DFT results

Compound & Symmetry & System & Functional & Calculated band gap [eV] & experiment \\
\hline
NaCl-type NaBr & - & - & TASK & 7.57 & band gap = 7.5 eV (rock-salt, approximate) \\
Cu2InGaS4 & I-4 & +1.5% uniaxial strain along [110], other dimensions held & TASK & 1.31 & - \\
SnSb2Te4 & R-3m & - & HISS & 0.61 & - \\
orthorhombic GaZnAuTi & Pmmm, no. 47 & - & MS-B86bl & 0.00 & - \\
tetragonal Ga$_{2}$CuIr$_{2}$MnTi$_{2}$ & P$\bar{4}$m2, no. 115 & - & HISS & 0.00 & - \\
monoclinic HgMnCl$_{2}$ & C2/m, no. 12 & - & r²SCAN & 1.59 & - \\
rhombohedral MnPbF$_{6}$ & R$\bar{3}$m, no. 166 & - & N12 & 1.99 & - \\
AgScPbO4 & I-4 & - & HSE06 & 2.25 & - \\
monoclinic Ag$_{3}$CuRh & Cm, no. 8 & - & PBEsol & 0.00 & - \\
orthorhombic AlRu$_{3}$NbTi & Amm2, no. 38 & - & HSE06 & 0.00 & - \\
tetragonal Na$_{6}$S$_{2}$Se & I4/mmm, no. 139 & - & DD-RSH-CAM & 4.32 & - \\
hexagonal GaTi$_{4}$C$_{2}$S & P$\bar{6}$m2, no. 187 & - & AM05 & 0.00 & - \\